DFT results

ordered Sc₀.₆₂₅Al₀.₃₇₅N (C2/m), neutral vacant Sc site (Vac_Sc) (site 2 of 3), 32-atom cell by HSE (remark: doubtful) -> net spin moment of the cell 0.250 μB, largest spin moment on one atom 0.293 μB
rock-salt PbSe (110) surface (Fm-3m), 19.8 Å film by CHGNet 0.3.0 (machine-learned potential) -> surface energy 0.17 J/m2
BaPbS₂ (R-3m) by HSE06@PBE -> computed smallest direct gap 2.470 eV
CuPt-ordered GaAlAs2 (R3m), (11-20) surface, 8.0 Å film by HSE06@PBE -> ionization energy 5.52 eV
La₂Sb (I4/mmm), Pb-for-Sb substitution (Pb_Sb), 1 in 10 by DFT-LDA -> density of states within about 0.4 eV of the Fermi level 1.152 states/eV per atom
W₃S₄Se₂ (Cm), 2D sheet, 2 layers by DFT-LDA -> hole mass (harmonic mean over directions) 0.967 m_e
rock-salt LaSe (Fm-3m), neutral vacant Se site (Vac_Se), 32-atom cell, La-rich by DFT-LDA -> defect formation energy 0.65 eV
Ag2Nb2N3F3 (C2) by GGA-PBEsol -> energy of formation -1.22 eV/atom
GeSi₃C₃Sn (P3m1), N-for-C substitution (N_C) (next to 4 Si), 16.7% N by r²SCAN -> density of states within about 0.4 eV of the Fermi level 0.147 states/eV per atom
AuAg₃, slab model of the (111) surface, about 10 Å thick by GGA-PBE -> lattice constant a 5.862 Å, mean distance to the nearest neighbour 2.910 Å, height between the outermost atoms 7.147 Å
MoB₄ (110) surface (Immm), 7.6 Å film by GGA-PBEsol -> density of states within about 0.2 eV of the Fermi level 0.262 states/eV per atom
ordered Ta₀.₅Nb₀.₅P (11-20) surface (P-6m2), 9.9 Å film by GGA-PBEsol -> work function 4.11 eV
KBa₃ (Fm-3m) by GGA-PBEsol -> density of states within about 0.4 eV of the Fermi level 1.582 states/eV per atom, Drude plasma energy (mean over directions) 2.351 eV, resistivity times mean free path, ρλ (mean over directions) 23.96 10⁻¹⁶ Ω m², energy of mixing from K and Ba in the Im-3m structure 126.5 meV/atom
Li₂Sr (Fd-3m), Na-for-Sr substitution (Na_Sr), 1 in 16 by PET-OMAD-S (machine-learned potential) -> substitution energy 0.10 eV
PdNi (R-3m) by GGA-PBEsol -> net moment 0.51 μB/atom
WZ InAs (10-10) surface, 11.1 Å film by GGA-PBEsol -> surface energy 0.48 J/m2; vs measured: InAs (F-43m): surface energy = 0.43 J/m² (single crystal, (110) face, indentation)